First-principles data

LiSr2Mg2ScN4 (P21/m) by DFT-HSE06 -> calculated least direct gap 3.30 eV, calculated band gap with spin-orbit coupling 3.12 eV
Ga4Se3S (P3m1) by DFT-HSE06 -> calculated band gap 2.37 eV
rhombohedral Ba1 Se2 Sr3 Te2 (R-3m, rhombohedral) by DFT-r2SCAN -> density 4.71 g/cm³, energy above competing phases 46 meV/atom, cohesive energy 4.31 eV/atom
orthorhombic Mo13 S25 (Pmma, orthorhombic) by r2SCAN+D4 -> largest atomic moment 0.45 μB, magnetisation 0.00 T, size of the spin polarisation at Fermi level 0.00 %, lead of parallel spins over the best other order -24 meV per magnetic atom
monoclinic Ta₆S by DFT-r2SCAN -> density 15.15 g/cm³, energy above competing phases -1 meV/atom, cohesive energy 7.56 eV/atom, states at Fermi level 0.55 per eV per atom [lab value: density 15.18 g/cm³ (X-ray density)]
CsTb3Cu8Ge8 (P4/mmm) by DFT-r2SCAN -> volume 18.6 Å³ per atom
monoclinic Ba24 F24 N7 Sb1(010) surface (Cm, monoclinic) by DFT-r2SCAN (remark: perhaps lowered by a distortion) -> surface energy 0.46 J/m²
tetragonal C1 Ni6 Zn2(101) surface (P4/mmm, tetragonal) by DFT-r2SCAN -> surface energy 2.23 J/m²
AgAuSe (C2/m) by r2SCANh -> volume 22.5 Å³ per atom
RbSc3Zr2N6 (P-3m1) by DFT-r2SCAN -> bulk modulus 165 GPa
tetragonal Ba1 O7 Rb2 Ta2 (I4/mmm, tetragonal) by DFT-r2SCAN -> bulk modulus 97 GPa
RbMgP (P4/nmm) by DFT-HSE06 -> calculated least direct gap 2.36 eV, calculated band gap with spin-orbit coupling 2.26 eV